Within BEEF-vdW on rev-vdW-DF2 geometries, an ordered monolayer of the sulfonic acid C8H18O3S (R-SO3H → RSO3* + ½ H2, R = octyl) on clean cobalt (0001) surface (grafting density 4.76 molecules/nm², 1 per simulation cell) (remark: this kind of calculation missed its lab check; such changes were mostly too negative) is found to have a change in work function on coating of -0.61 eV.

An ordered monolayer of the carboxylic acid C13H10O2 (R-COOH → RCOO* + ½ H2, R = biphenyl-4-yl) on bare Mo(110) (4.09 molecules per nm², 2 per cell) was studied in r²SCAN+rVV10 on rev-vdW-DF2 geometries (remark: this kind of calculation missed its lab check; such changes were mostly too negative; a carboxylate has bent over, and binds through its carbon too), where its change in work function on coating equals -0.98 eV.

Within rev-vdW-DF2, an ordered monolayer of the alkene C6H12 (Ge-H* + R-CH=CH2 → Ge-CH2CH2R*, R = butyl) on dimerized Ge(100)-(2×1) with each dimer atom's dangling bond saturated by one H (grafting density 3.13 molecules/nm², 1 per simulation cell) (remark: this kind of calculation missed its lab check; such changes were mostly too negative) is found to have a change in work function on coating (the step in the vacuum level, with no band bending) of -0.65 eV.

Within rev-vdW-DF2, an ordered monolayer of the carboxylic acid C19H38O2 (R-COOH → RCOO* + H*, R = octadecyl, H* on a surface anion) on unmodified HfO2(001) in the monoclinic phase (grafting density 2.53 molecules/nm², 2 per simulation cell) (remark: this kind of calculation missed its lab check; such changes were mostly too negative; includes a rearrangement of the surface) is found to have a change in work function on coating (the step in the vacuum level, with no band bending) of -1.57 eV.

Within BEEF-vdW on rev-vdW-DF2 geometries, an ordered monolayer of the aminosilane C6H17NSi (O-H* + R-SiMe2(NMe2) → O-SiMe2R* + HNMe2, R = ethyl) on hydroxyl-terminated α-Al2O3(0001) (bridging OH, 15.3 nm⁻²) (grafting density 3.41 molecules/nm², 2 per simulation cell) (remark: this kind of calculation missed its lab check; such changes were mostly too negative) is found to have a change in work function on coating (the step in the vacuum level, with no band bending) of 0.53 eV.

An ordered monolayer of the carboxylic acid C7H6O2 (R-COOH → RCOO* + ½ H2, R = phenyl) on bare Cu(111) (4.55 molecules per nm², 2 per cell) was studied in rev-vdW-DF2 (remark: this kind of calculation missed its lab check; such changes were mostly too negative), where its change in work function on coating equals -1.36 eV.

An ordered monolayer of the carboxylic acid C9H18O2 (R-COOH → RCOO* + H*, R = octyl, H* on a surface anion) on unmodified WO3(001) in the monoclinic phase (grafting density 3.69 molecules/nm², 2 per simulation cell) was studied in optB88-vdW on rev-vdW-DF2 geometries (remark: this kind of calculation missed its lab check; such changes were mostly too negative; protons moved, so the layer isn't quite the equation's product), where its change in work function on coating (the step in the vacuum level, with no band bending) equals -1.90 eV.

Within BEEF-vdW on rev-vdW-DF2 geometries, an ordered monolayer of the sulfonic acid C12H26O3S (R-SO3H → RSO3* + ½ H2, R = dodecyl) on clean ruthenium (0001) surface (grafting density 4.54 molecules/nm², 2 per simulation cell) (remark: this kind of calculation missed its lab check; such changes were mostly too negative) is found to have a change in work function on coating of -2.82 eV.